Simulation summary

The (100) surface of Sr2Sc2Bi2S (space group I4/mmm) (4.9 Å film) was studied in PBEsol, where its D(E) averaged from about 0.2 eV below to about 0.2 eV above E<sub>F</sub> equals 1.343 states/eV per atom.
The (010) surface of WCrO<sub>4</sub> (tungsten chromium oxide) (space group Cmmm, no. 65) (6.7 Å thick) was studied in PBEsol (remark: not the ground state), where its work function φ equals 5.13 eV.
Within r2SCAN, a two-dimensional crystal of GeTe (space group P3m1, no. 156) (1 monolayer) (remark: doubtful) is found to have an ionization energy of 5.54 eV.
Cd5Se2STe2 (space group Imm2) was studied in r2SCAN, where its formation energy from the elements equals -0.67 eV/atom.
Within PBEsol, the (110) surface of Y<sub>5</sub>Bi<sub>4</sub>Se (yttrium bismuth selenide) (space group I4/m, no. 87) (13.7 Å thick) is found to have a specific surface energy of 0.86 J m⁻².
A Sn<sub>Mn</sub> center in MnGaGe (manganese gallium germanide) (space group P4/nmm, no. 129) (1 of 8 replaced) was studied in PBEsol, where its D(E) averaged from about 0.4 eV below to about 0.4 eV above E<sub>F</sub> equals 0.619 states/eV per atom, its DOS spin polarization near E<sub>F</sub> equals -32.70 %, its net μ<sub>spin</sub> per cell equals 9.26 μ_B and its largest local magnetic moment (spin contribution) equals 2.068 μ_B.
Within LDA, a V<sub>S</sub><sup>0</sup> center (site 1 of 3) in Ge<sub>8</sub>S<sub>3</sub>Se<sub>4</sub>Te (space group Cm, no. 8) (48-atom supercell) is found to have a calculated HOMO-LUMO gap of 0.000 eV.
Within PBEsol, Mo substituting for Al in MgAl2O4 (space group Cmcm) (1 in 12) is found to have a net μ<sub>spin</sub> per cell of 3 μ_B and a largest local magnetic moment (spin contribution) of 1.740 μ_B.